## Pt growth on Pt(111) by thermal ALD with Pt(CH₃)₂(cod), NH₃ and H₂ pulses, in that order, doses: 10 Pa for 2 s then 100 Pa for 10 s then 100 Pa for 10 s, with 5 s purges, cod: 1,5-cyclooctadiene
a mean-field microkinetic model on optB88-vdW//rev-vdW-DF2 (worse than guessing on published processes) results
remark: this model missed its lab check; the precursor already loosens a ligand as it lands; the model has no sink for the precursor's carbon, so any that stays limits growth; no growth of Pt, with solid C favoured; that may be false, as this functional puts deposition too far uphill
net Pt gain per ALD cycle at a substrate temperature of 200 °C: 0.00 atoms/nm²
net Pt gain per ALD cycle at a substrate temperature of 300 °C: 0.00 atoms/nm²